Simulation summary

Ga–O bond cleavage in GaF2(H2O)-OGa(OH)2(H2O) (a cluster model of Ga2O3) by HF together with H3O⁺ in aqueous solution, 1 M pre-complexed etchant, +3 explicit H2O, new metal-ligand bond forms first | LC-ωPBE-D3(BJ)/SMD//B3LYP-D4 (remark: this method missed its lab check; includes the metal's uptake of water; the metal may hold too few waters; forms with a further bridge, which can be much lower, were left out) | free energy of the pre-reaction complex with respect to the isolated reactants at 25 °C: -26.7 kJ mol⁻¹ | Gibbs free energy of the first transition state (Ga-F bond formation and H transfer) relative to the separated reactants at 25 °C: -0.2 kJ mol⁻¹ | ΔG of the intermediate vs. separated reactants (bond intact, new ligand other than H2O on the metal, 25 °C): -44.6 kJ mol⁻¹ | ΔG(isolated reactants → transition state 2) for cleavage of the Ga–O bond at 25 °C: -10.2 kJ mol⁻¹ | free energy of the product complex with respect to the isolated reactants at 25 °C: -28.6 kJ mol⁻¹
a shorted capacitor of tetragonal (P4mm) PbTiO3 (001) between Pt(001) electrodes, 17 cation planes thick, ending in PbO, fcc Pt strained to fit the film, abrupt single-domain model, with Sr in place of all the outermost cations at its top interface | LDA on r2SCAN+rVV10 geometries (remark: not checked against measurements; carriers spilled into the film in r2SCAN+rVV10, so barriers and fields reflect a pinned band edge, not the interface) | ΦBn(P↑) − ΦBn(P↓), averaged over both interfaces: -0.66 eV
tungsten [Im-3m], H_i, in the lowest-energy configuration along its migration path | DFT (PBEsol) (remark: this method missed its lab check) | defect relaxation volume: 2.7 Å^3
(Al, Li) co-doped anatase TiO2 (2 Al_Ti + 2 Li_i in 8 f.u.), most stable configuration found, cell and ions fully relaxed, P-4m2 symmetry, ideal anatase axes (a ≤ b) | DFT (LDA) (remark: not checked against measurements) | a-axis lattice constant: 3.752 Å | unit cell parameter b: 3.752 Å | c-axis lattice constant: 9.279 Å | V/Z: 32.66 Å^3